Calculated properties

MnFeCoSi (F-43m)
functional: r²SCAN
orientation-averaged linear CTE (1000 K): 10.4 ×10⁻⁶ K⁻¹
orientation-averaged linear CTE (1300 K): 10.6 ×10⁻⁶ K⁻¹

Y2Mo2O7 (I41/a)
functional: r2SCAN+U
orientation-averaged linear CTE (1000 K): 11.2 ×10⁻⁶ K⁻¹
orientation-averaged linear CTE (1300 K): 11.3 ×10⁻⁶ K⁻¹

ZrNi₂Al₅ (I4/mmm)
functional: r²SCAN
orientation-averaged linear CTE (100 K): 5.2 ×10⁻⁶ K⁻¹
orientation-averaged linear CTE (200 K): 9.2 ×10⁻⁶ K⁻¹
orientation-averaged linear CTE (300 K): 10.6 ×10⁻⁶ K⁻¹
orientation-averaged linear CTE (400 K): 11.2 ×10⁻⁶ K⁻¹
orientation-averaged linear CTE (500 K): 11.5 ×10⁻⁶ K⁻¹
orientation-averaged linear CTE (700 K): 11.8 ×10⁻⁶ K⁻¹

MoRu₇ (P-6m2)
functional: r²SCAN
orientation-averaged linear CTE (1000 K): 6.9 ×10⁻⁶ K⁻¹
orientation-averaged linear CTE (1300 K): 7.0 ×10⁻⁶ K⁻¹

Fe2VSi (Fm-3m)
functional: r²SCAN
orientation-averaged linear CTE (1000 K): 9.6 ×10⁻⁶ K⁻¹
orientation-averaged linear CTE (1300 K): 9.7 ×10⁻⁶ K⁻¹

CdO (Fm-3m)
functional: r²SCAN
orientation-averaged linear CTE (1000 K): 13.8 ×10⁻⁶ K⁻¹
orientation-averaged linear CTE (1300 K): 13.9 ×10⁻⁶ K⁻¹

corundum (Al₂O₃)
functional: r²SCAN
orientation-averaged linear CTE (1000 K): 8.5 ×10⁻⁶ K⁻¹
orientation-averaged linear CTE (1300 K): 8.6 ×10⁻⁶ K⁻¹

hexagonal Ge₂Sb₂Te₅ (P-3m1)
functional: r2SCAN+rVV10
orientation-averaged linear CTE (100 K): 15.6 ×10⁻⁶ K⁻¹
orientation-averaged linear CTE (200 K): 17.0 ×10⁻⁶ K⁻¹
orientation-averaged linear CTE (300 K): 17.2 ×10⁻⁶ K⁻¹
orientation-averaged linear CTE (400 K): 17.3 ×10⁻⁶ K⁻¹
orientation-averaged linear CTE (500 K): 17.3 ×10⁻⁶ K⁻¹
lab value: Ge2Sb2Te5 (phase not stated): linear thermal expansion coefficient = 23.5 10⁻⁶/K (300 to 900 K)

η-Mn3N2 (I4/mmm)
functional: r²SCAN
orientation-averaged linear CTE (1000 K): 11.8 ×10⁻⁶ K⁻¹

hexagonal La₂O₂S (P-3m1)
functional: r²SCAN
orientation-averaged linear CTE (1000 K): 10.3 ×10⁻⁶ K⁻¹
orientation-averaged linear CTE (1300 K): 10.4 ×10⁻⁶ K⁻¹

La₃V₂N₆ (I4/mmm)
functional: r²SCAN
orientation-averaged linear CTE (1000 K): 10.2 ×10⁻⁶ K⁻¹
orientation-averaged linear CTE (1300 K): 10.3 ×10⁻⁶ K⁻¹

monoclinic LaPO₄
functional: r²SCAN
orientation-averaged linear CTE (100 K): 4.4 ×10⁻⁶ K⁻¹
orientation-averaged linear CTE (200 K): 6.8 ×10⁻⁶ K⁻¹
orientation-averaged linear CTE (300 K): 7.8 ×10⁻⁶ K⁻¹
orientation-averaged linear CTE (400 K): 8.3 ×10⁻⁶ K⁻¹
orientation-averaged linear CTE (500 K): 8.6 ×10⁻⁶ K⁻¹
orientation-averaged linear CTE (700 K): 9.0 ×10⁻⁶ K⁻¹
lab value: linear thermal expansion coefficient = 10.5 10⁻⁶/K (monazite)